DFT results

SiHCl3* on the Ni-terminated δ-Ni2Si(100) surface (axes b < a < c) by rev-vdW-DF2 (remark: this method missed its lab check; some starts fell apart, so it may be short-lived) -> surface binding energy of the adsorbate, E_b (negative if bound) -1.57 eV, ΔE_form with HCl, SiH4 and H2 gases as the energy reference -3.99 eV
CF4 adsorbed on the clean TiN(100) surface, non-dissociative adsorption, θ = 0.86 nm⁻² by vdW-DF2 (remark: the same calculation in r2SCAN+rVV10 missed its lab check; the program warned about an electronic state) -> adsorption energy, negative when adsorption is favourable -0.22 eV
RuCp2 adsorbed on hydroxylated anatase TiO2(001), with 4.7 terminal OH per nm², non-dissociative adsorption, θ = 0.78 nm⁻² by RPA+rSE@PBEsol//r2SCAN+rVV10 (remark: not checked against measurements; the real surface's reconstruction is left out) -> adsorption energy, negative when adsorption is favourable -0.83 eV
AlCpCl2 adsorbed on Al/Ir-terminated IrAl(110) by RPBE//rev-vdW-DF2 (remark: the same calculation in rev-vdW-DF2 missed its lab check) -> surface binding energy of the adsorbate, E_b (negative if bound) -1.33 eV, formation energy taking Al(s), CH4(g), HCl(g) and H2(g) as the reference states 3.10 eV
Ti(OtBu)4 adsorbed on hydroxylated α-Al2O3(0001), with 15.3 bridging OH per nm², coverage 0.73 per nm², intact by rev-vdW-DF2//r2SCAN+rVV10 (remark: not checked against measurements) -> adsorption energy, negative when adsorption is favourable -0.94 eV
Cl/m-HfO2(001), hydroxylated, 7.6 bridging OH nm⁻², 0.95 adsorbates per nm² by ωB97M-V//r2SCAN+rVV10 (remark: not checked against measurements) -> adsorption energy, negative when adsorption is favourable -1.00 eV, E_ads (vs. ½ Cl2) 0.25 eV
CO adsorbed on the clean NiAl(110) surface, non-dissociative adsorption, θ = 1.08 nm⁻² by vdW-DF2 (remark: the same calculation in r2SCAN+rVV10 missed its lab check) -> adsorption energy, negative when adsorption is favourable -0.80 eV
HI adsorbed on Cu(111) by r2SCAN+rVV10//rev-vdW-DF2 (remark: the same calculation in rev-vdW-DF2 missed its lab check) -> surface binding energy of the adsorbate, E_b (negative if bound) -0.46 eV
Al(CH3CH(CH2)CH3)3 adsorbed on Al-terminated θ-CuAl2(001) precovered with 15.9 Al per nm², cell cross-section 1.83 nm^2 by optB88-vdW//rev-vdW-DF2 (remark: the same calculation in rev-vdW-DF2 missed its lab check on clean surfaces; the surface itself rearranges; a bond is so stretched that an adsorbate may be little more than its pieces; an adsorbed state may be short-lived) -> surface binding energy of the adsorbate, E_b (negative if bound) -1.58 eV
COF2 adsorbed on α-cristobalite SiO2(101) with 4.9 single silanols per nm², coverage 0.61 per nm², intact by rev-vdW-DF2//r2SCAN+rVV10 (remark: the same calculation in r2SCAN+rVV10 missed its lab check; at best metastable, as a reacted form is lower in r2SCAN+rVV10) -> adsorption energy, negative when adsorption is favourable -0.36 eV
SiBrI3 adsorbed on Si-terminated TaSi2(10-12) by optB88-vdW//rev-vdW-DF2 (remark: the same calculation in rev-vdW-DF2 missed its lab check; some starts fell apart, so it may be short-lived) -> surface binding energy of the adsorbate, E_b (negative if bound) -0.82 eV, E_f (vs. HBr(g), SiH4(g), HI(g), H2(g)) -3.64 eV
H2O on AlN(10-10) capped by one F per surface Al and one H per surface N, non-dissociative adsorption, θ = 1.08 nm⁻² by rev-vdW-DF2//r2SCAN+rVV10 (remark: not checked against measurements) -> adsorption energy, negative when adsorption is favourable -0.60 eV
OH adsorbed on the clean p(2×2) Si0.5Ge0.5(100) surface with buckled dimers, non-dissociative adsorption, θ = 0.82 nm⁻² by ωB97M-V//r2SCAN+rVV10 (remark: the same calculation in r2SCAN+rVV10 missed its lab check; one random arrangement of the alloy) -> adsorption energy, negative when adsorption is favourable -4.45 eV
SiHCl3 on Co/Si-terminated CoSi(100) by rev-vdW-DF2 (remark: this method missed its lab check; a pose with a barely broken bond is lower; some starts fell apart, so it may be short-lived) -> surface binding energy of the adsorbate, E_b (negative if bound) -1.20 eV, ΔE_form with HCl, SiH4 and H2 gases as the energy reference -3.61 eV
trisilylamine adsorbed on Si(100)-(2×1), with one H on each dimer atom, non-dissociative adsorption, θ = 0.85 nm⁻² by RPBE-D3//r2SCAN+rVV10 (remark: not checked against measurements) -> adsorption energy, negative when adsorption is favourable -0.40 eV
CH3CHO adsorbed on the (100) facet of RuAl with Al as the terminating layer by rev-vdW-DF2 (remark: this method missed its lab check) -> surface binding energy of the adsorbate, E_b (negative if bound) -1.68 eV, ΔE_form with CH4, H2O and H2 gases as the energy reference 0.87 eV